DFT results

Task: estimate the r2SCAN result for an O atom (bonded to 1 In and 2 Ga; 2.98 Å from the defect) at an O vacancy holding one H (charge +1; as H on metal; the missing O was bonded to 1 In and 2 Ga; nearest metals Ga at 1.6 Å, In at 2.3 Å, Ga at 2.7 Å, Ga at 2.9 Å and Ga at 3.2 Å) in amorphous indium-gallium oxide (1:5 In:Ga) (remark: such values missed their lab check; a learned potential made the glass; includes a lasting rearrangement of the glass).
Answer: nuclear quadrupole coupling constant C_Q of ¹⁷O 6.46 MHz and asymmetry parameter of the nuclear quadrupole interaction 0.29